First-principles data

monoclinic ZrTa5C6 (No. 12) / DFT (r2SCAN) / theoretical density 12.99 g/cm^3 / energy relative to competing phases 0 meV per atom / energy of cohesion 8.32 eV atom⁻¹ / D(EF) 0.29 per eV per atom